We ran r²SCAN ΔSCF on r²SCAN+rVV10 geometries on a Ru atom (bonded to 6 C, and to 4 Ir of the surface) of intact adsorbed RuCp2 on Ir(111) (clean surface) (areal coverage of 0.98 per square nanometer) (remark: not checked against measurements; partly dissociated, with a bond stretched by over 18%; at best metastable, as a reacted form is lower; less sure for a transition metal in a compound) and found that its core-level Ru 3d5/2 binding-energy shift (relative to Ru bonded to 10 C in gaseous RuCp2, after adding the adsorbate-free surface's work function) is -0.27 eV, its initial-state part of the Ru 3d5/2 shift (relative to Ru bonded to 10 C in gaseous RuCp2, after adding the adsorbate-free surface's work function) is 2.81 eV and its final-state (screening) part of the Ru 3d5/2 shift (relative to Ru bonded to 10 C in gaseous RuCp2, after adding the adsorbate-free surface's work function) is -3.08 eV.

When a Ru atom (bonded to H and 6 C, and to 2 Si and Ni of the surface) of intact adsorbed RuCp2 on bare NiSi(010), in the setting Pnma, whose b is the shortest axis (coverage 0.89 per nm²) is calculated with r²SCAN ΔSCF on r²SCAN+rVV10 geometries (remark: not checked against measurements; the thin slab distorts; the surface is metastable, as it has a lower form; partly dissociated, with a bond stretched by over 18%; less sure for a transition metal in a compound), the core-level Ru 3d5/2 binding-energy shift (relative to Ru bonded to 10 C in gaseous RuCp2, after adding the adsorbate-free surface's work function) is -0.96 eV, the initial-state part of the Ru 3d5/2 shift (relative to Ru bonded to 10 C in gaseous RuCp2, after adding the adsorbate-free surface's work function) is 1.89 eV and the final-state (screening) part of the Ru 3d5/2 shift (relative to Ru bonded to 10 C in gaseous RuCp2, after adding the adsorbate-free surface's work function) is -2.85 eV.

When a Ru atom (in O3Ru; bonded to 3 O, and to Si and 2 Ge of the surface) of reacted RuO4 (split into ORu (on Ge and Si), 2 × O (on Ge and Si) and O (on Si)) on bare Si0.5Ge0.5(100) in the p(2×2) buckled-dimer reconstruction (areal coverage of 0.82 per square nanometer) is calculated with HSE06 ΔSCF on r²SCAN+rVV10 geometries (remark: not checked against measurements; one random arrangement of the alloy; other products may be lower; less sure for a transition metal in a compound), the ΔEB(Ru 3d5/2) relative to Ru bound to 4 O in RuO4(g) is -11.76 eV.

When a Ru atom (bonded to H and 6 C, and to 3 Ru of the surface) of intact adsorbed RuCp2 on Ru(0001) (clean surface) (areal coverage of 0.99 per square nanometer) is calculated with RPBE ΔSCF on r²SCAN+rVV10 geometries (remark: not checked against measurements; partly dissociated, with a bond stretched by over 18%; less sure for a transition metal in a compound), the core-level Ru 3d5/2 binding-energy shift (relative to Ru bonded to 10 C in gaseous RuCp2, after adding the adsorbate-free surface's work function) is -0.91 eV.

We ran PBEsol ΔSCF on r²SCAN+rVV10 geometries on a Ru atom (in C8H10O2Ru; bonded to 6 C, and to 3 Ta of the surface) of the adsorbed product of the step Ru(dmbd)(CO)3 → Ru(dmbd)(CO)2* + CO* (dmbd = 2,3-dimethylbutadiene) on Ta(110) (clean surface) (areal coverage of 0.81 per square nanometer) (remark: not checked against measurements; the product may have lower forms; less sure for a transition metal in a compound) and found that its core-level Ru 3d5/2 binding-energy shift (relative to Ru bonded to 7 C in gaseous Ru(dmbd)(CO)3, after adding the adsorbate-free surface's work function) is -2.35 eV.

When a surface Ru atom (bonded to 6 Al and 4 Ru, and to 2 C of the adsorbate; 0.2 Å above the adsorbate-free surface's top heavy atom; one of 2 alike) beside intact adsorbed phenol on clean RuAl(110) (areal coverage of 1.00 per square nanometer) is calculated with r²SCAN ΔSCF on r²SCAN+rVV10 geometries (remark: its lab check passed, but had no case like this), the Ru 3d5/2 core-level shift with respect to the substrate line is 0.22 eV, the Ru 3d5/2 XPS shift due to initial-state effects, measured from the substrate's own peak is 0.20 eV and the Ru 3d5/2 final-state shift vs. the substrate line is 0.02 eV.

We ran PBEsol ΔSCF on r²SCAN+rVV10 geometries on a Ru atom (in a molecule with no bond to the surface; bonded to 10 C) of intact adsorbed Ru(EtCp)2 on amorphous HfO2 with a surface OH density of 6.7 nm⁻² (areal coverage of 0.84 per square nanometer) (remark: not checked against measurements; one small patch, and a learned potential made the glass; less sure for a transition metal in a compound) and found that its core-level Ru 3d5/2 binding-energy shift (relative to Ru bonded to 10 C in gaseous Ru(EtCp)2) is -0.65 eV.